CHCCHC* dissociation to CCHCC* + H* at the (211) surface of iridium by harmonic transition-state theory on optB88-vdW//rev-vdW-DF2 (remark: the same calculation in rev-vdW-DF2 missed its lab check on barriers) => log10 of the forward rate constant in s⁻¹ (200 °C) 2.6, log10 of the forward rate constant in s⁻¹ (300 °C) 4.5, log10 of the forward rate constant in s⁻¹ (400 °C) 5.8, log10 of the backward rate constant in s⁻¹ (300 °C, per site at unit coverages) 4.9
reaction MoHCp(CO)3* + O* → MoH(CO)3* + cyclo[CH(O)CHCHCHCH]* on Mo(110) by harmonic transition-state theory on r²SCAN+rVV10//rev-vdW-DF2 (remark: the same calculation in rev-vdW-DF2 missed its lab check on barriers; only an estimate, as no saddle converged) => log10 of the forward rate constant in s⁻¹ (200 °C, per site at unit coverages) -19.4, log10 of the forward rate constant in s⁻¹ (300 °C, per site at unit coverages) -13.7, log10 of the forward rate constant in s⁻¹ (400 °C, per site at unit coverages) -9.6, log10 of the backward rate constant in s⁻¹ (300 °C, per site at unit coverages) -2.4